First-principles data

SnGeC6 (P-42m), at 6 GPa; DFT-PBEsol; cell length a 4.068 Å; unit cell dimension c 4.405 Å; ρ 6.001 g/cm³; mean nearest-neighbour distance 1.742 Å; ⟨d_NN⟩ (C site, 4-fold coordination) 1.770 Å
LaGeNO2 (Pmma); DFT-PBE; volume 11.8 Å³ per atom
GaCaGeH (P3m1), +1% (0001) biaxial strain; DFT (LDA); strain-induced change in total energy 1.913 meV atom⁻¹; average of the two in-plane principal stresses (tension taken as positive) 1.826 GPa
B2NP (P3m1); RPBE; hole effective mass (harmonic mean over directions) 0.315 m0
Cd5S3Se2 (Cm), +1.5% biaxial strain in the (001) plane; Stillinger-Weber (force field); volume 26.5 Å³ per atom
ordered CdSn0.5Ge0.5O3 (R3); MACE-MPA-0 (machine-learned potential); lowest zone-centre optic mode frequency (negative when imaginary) 78.94 cm-1
C36 TiCo2 (P63/mmc), +2% uniaxial strain along [0001]; MEAM (force field); strain-induced change in total energy 3.518 meV atom⁻¹; σ (uniaxial, tension positive) 4.639 GPa
OsTiSr2S6 (I4/m); PW91; DOS near E_F (about ±0.2 eV) 0.643 states/eV per atom